compound  symmetry  system  method  result
double perovskite Ba2YSbO6  -  121Sb nuclear gamma resonance (NGR) spectrum  r²SCAN  Sb IS vs. InSb 8.43 mm/s; nuclear quadrupole coupling constant of antimony 0.00 mm/s
wurtzite InSb  P63mc  121Sb nuclear gamma resonance (NGR) spectrum  r²SCAN+rVV10  Sb IS vs. InSb 0.52 mm/s; nuclear quadrupole coupling constant of antimony -0.63 mm/s; electric field gradient Vzz at Sb 1.43 ×10²¹ V/m²; Sb-site field-gradient asymmetry parameter 0.00
Gd2GaSbO7  Imma  121Sb nuclear gamma resonance (NGR) spectrum  r²SCAN  Sb IS vs. InSb 7.94 mm/s; nuclear quadrupole coupling constant of antimony -5.83 mm/s; electric field gradient Vzz at Sb 13.3 ×10²¹ V/m²; Sb-site field-gradient asymmetry parameter 0.28
Hf3Ga2Sb  Pbcm  121Sb nuclear gamma resonance (NGR) spectrum  r²SCAN  Sb IS vs. InSb 2.12 mm/s; nuclear quadrupole coupling constant of antimony 4.48 mm/s; electric field gradient Vzz at Sb -10.2 ×10²¹ V/m²; Sb-site field-gradient asymmetry parameter 0.03
Ho6FeSb2  P-62m  121Sb nuclear gamma resonance (NGR) spectrum  r²SCAN+rVV10  Sb IS vs. InSb 1.80 mm/s; nuclear quadrupole coupling constant of antimony 0.92 mm/s; electric field gradient Vzz at Sb -2.10 ×10²¹ V/m²; Sb-site field-gradient asymmetry parameter 0.00
Gd2SbI2  P-3m1  121Sb Mössbauer spectrum  r²SCAN+rVV10  Sb IS vs. InSb 1.60 mm/s; nuclear quadrupole coupling constant of antimony -0.47 mm/s; electric field gradient Vzz at Sb 1.06 ×10²¹ V/m²; Sb-site field-gradient asymmetry parameter 0.00
BiSbTe3  P21/m  121Sb Mössbauer spectrum  r²SCAN+rVV10  Sb IS vs. InSb -6.53 mm/s; nuclear quadrupole coupling constant of antimony 1.34 mm/s; electric field gradient Vzz at Sb -3.05 ×10²¹ V/m²; Sb-site field-gradient asymmetry parameter 0.71
Ni7AlSb2P2  I4/mmm  121Sb Mössbauer spectrum  r²SCAN  Sb IS vs. InSb -0.66 mm/s; nuclear quadrupole coupling constant of antimony -2.21 mm/s; electric field gradient Vzz at Sb 5.03 ×10²¹ V/m²; Sb-site field-gradient asymmetry parameter 0.00